{"compound": "La2SbAs", "space_group": "R-3m", "method": "r2SCAN+rVV10", "compression modulus [GPa]": 64}
{"compound": "rhombohedral cesium germanium chloride", "method": "r2SCAN+rVV10", "compression modulus [GPa]": 15}